{"formula": "Ru(0001) slab with an ordered (2×2) overlayer of O adatoms in threefold hcp positions (¼ monolayer)", "case": "surface Ru atom (bonded to O and 9 Ru, and to C of the adsorbate; 1.0 Å below the adsorbate-free surface's top heavy atom) beside intact adsorbed AlMe3, at a coverage of 0.99/nm²", "xc": "RPBE ΔSCF on r2SCAN+rVV10 geometries", "remark": "its lab check passed, but had no case like this; partly dissociated, with a bond stretched by over 18%; at best metastable, as a reacted form is lower", "Ru 3d5/2 XPS peak position on a Fermi-referenced binding-energy scale calibrated with one measured line [eV]": 280.07, "XPS chemical shift of Ru 3d5/2 from the substrate component [eV]": 0.08}
{"formula": "bare RuAl (110) substrate", "case": "surface Ru atom (bonded to 6 Al and 4 Ru, and to O of the adsorbate; level with the adsorbate-free surface's top heavy atom) beside reacted NO (split into N (on Al and Ru) and O (on Al and Ru)), at a coverage of 1.00/nm²", "xc": "r2SCAN ΔSCF on r2SCAN+rVV10 geometries", "remark": "its lab check passed, but had no case like this; its calibration, in a metal, may not carry over; other products may be lower", "Ru 3d5/2 XPS peak position on a Fermi-referenced binding-energy scale calibrated with one measured line [eV]": 278.68}